Computed values

low-density a-InGaZnO₄ (ρ = 5.53 g/cm³), In atom (bonded to 6 O; to 5 O without the defect; 2.69 Å from the defect) at interstitial H (charge -1; as a hydroxyl; nearest metals In at 2.5 Å, In at 2.7 Å, Ga at 2.9 Å, In at 3.0 Å and Ga at 3.0 Å) by HSE06 on r2SCAN geometries (remark: such values missed their lab check, which had only other elements; a learned potential made the glass; it may ionize in a larger cell; metals trap two of the electrons, and in HSE06 such forms are almost never as stable as charge +1) → nuclear quadrupole interaction constant C_Q(¹¹⁵In) -332 MHz
non-crystalline In–Ga–Zn oxide with [In]:[Ga]:[Zn] = 5:1:6, In atom (bonded to 6 O; 3.32 Å from the defect) at interstitial H (charge -1; as H on metal; nearest metals In at 1.8 Å, Zn at 2.2 Å, Zn at 2.5 Å, Zn at 3.2 Å and In at 3.3 Å) by DFT-r2SCAN (remark: such values missed their lab check, which had only other elements; a learned potential made the glass; usually not the lowest form at this charge) → nuclear quadrupole interaction constant C_Q(¹¹⁵In) 166 MHz, quadrupolar asymmetry parameter ηQ 0.82
non-crystalline In–Ga–Zn oxide with [In]:[Ga]:[Zn] = 3:1:1, In atom (bonded to 5 O; 2.63 Å from the defect) at interstitial H (charge +1; as a hydroxyl; nearest metals In at 2.6 Å, In at 2.7 Å, Zn at 2.9 Å, In at 2.9 Å and In at 3.1 Å) by LAK on r2SCAN geometries (remark: such values missed their lab check, which had only other elements; a learned potential made the glass; the sign means little, as η is near 1) → nuclear quadrupole interaction constant C_Q(¹¹⁵In) 210 MHz
amorphous In-Ga-Zn oxide (In:Ga:Zn = 2:1:1), In atom (bonded to 6 O; 3.02 Å from the defect) at interstitial H (charge -1; as H on metal; nearest metals Ga at 1.9 Å, In at 2.0 Å, Zn at 2.5 Å, In at 3.0 Å and In at 3.1 Å) by LAK on r2SCAN geometries (remark: such values missed their lab check, which had only other elements; a learned potential made the glass; usually not the lowest form at this charge) → nuclear quadrupole interaction constant C_Q(¹¹⁵In) -234 MHz
non-crystalline In₂O₃, In atom (neighbours O at 2.08, 2.13, 2.15, 2.18 and 2.20 Å; nearest metal In at 3.25 Å; 2.57 Å from the defect) at interstitial H (charge +1; as a hydroxyl; nearest metals In at 2.6 Å, In at 2.6 Å, In at 2.7 Å, In at 3.1 Å and In at 3.3 Å) by HSE06 on r2SCAN geometries (remark: such values missed their lab check, which had only other elements; a learned potential made the glass) → nuclear quadrupole interaction constant C_Q(¹¹⁵In) 295 MHz, quadrupolar asymmetry parameter ηQ 0.35
In-Zn-O in the amorphous phase (In:Zn at. ratio 5:1), In atom (bonded to 5 O; 3.25 Å from the defect) at interstitial H (charge +1; as a hydroxyl; nearest metals In at 2.5 Å, In at 2.7 Å, In at 2.8 Å, In at 2.8 Å and In at 2.9 Å) by DFT-r2SCAN (remark: such values missed their lab check, which had only other elements; a learned potential made the glass) → nuclear quadrupole interaction constant C_Q(¹¹⁵In) -184 MHz, quadrupolar asymmetry parameter ηQ 0.45
amorphous In-Ga-Zn oxide (In:Ga:Zn = 1:1:2), In atom (bonded to 6 O; 3.74 Å from the defect) at an O vacancy holding two H (charge 0; as two H on metals; the missing O was bonded to 1 In, 1 Ga and 2 Zn; nearest metals In at 1.9 Å, Zn at 2.4 Å, Zn at 2.4 Å, Ga at 2.7 Å and Zn at 3.4 Å) by DFT-r2SCAN (remark: such values missed their lab check, which had only other elements; a learned potential made the glass; includes a lasting rearrangement of the glass) → nuclear quadrupole interaction constant C_Q(¹¹⁵In) 206 MHz, quadrupolar asymmetry parameter ηQ 0.36
non-crystalline In–Ga–Zn oxide with [In]:[Ga]:[Zn] = 3:1:2, In atom (bonded to 5 O at 2.06 to 2.19 Å), quenched sample no. 1, free of defects by LAK on r2SCAN geometries (remark: such values missed their lab check, which had only other elements; a learned potential made the glass) → nuclear quadrupole interaction constant C_Q(¹¹⁵In) 129 MHz
non-crystalline In–Ga–Zn oxide with [In]:[Ga]:[Zn] = 5:1:3, In atom (bonded to 6 O; 3.36 Å from the defect) at an O vacancy (charge +2; the missing O was bonded to 3 In and 1 Ga; nearest metals In at 2.3 Å, In at 2.3 Å, Ga at 2.5 Å, In at 2.6 Å and In at 3.4 Å) by DFT-r2SCAN (remark: such values missed their lab check, which had only other elements; a learned potential made the glass) → nuclear quadrupole interaction constant C_Q(¹¹⁵In) 250 MHz, quadrupolar asymmetry parameter ηQ 0.62
In-Ga-O in the amorphous phase (In:Ga at. ratio 3:1), In atom (bonded to 6 O at 2.09 to 2.39 Å) (the higher in coupling of 2 such), quenched sample no. 2, free of defects by r2SCAN with semicore states (remark: such values missed their lab check, which had only other elements; a learned potential made the glass) → nuclear quadrupole interaction constant C_Q(¹¹⁵In) 186 MHz
amorphous In-Ga oxide (In:Ga = 1:5), In atom (bonded to 6 O at 2.09 to 2.39 Å), defect-free, quenched sample 2 by r2SCAN with semicore states (remark: such values missed their lab check, which had only other elements; a learned potential made the glass) → nuclear quadrupole interaction constant C_Q(¹¹⁵In) 251 MHz
amorphous In-Ga oxide (In:Ga = 1:1), In atom (bonded to 6 O at 2.07 to 2.51 Å), defect-free, quenched sample 2 by r2SCAN with semicore states (remark: such values missed their lab check, which had only other elements; a learned potential made the glass) → nuclear quadrupole interaction constant C_Q(¹¹⁵In) 266 MHz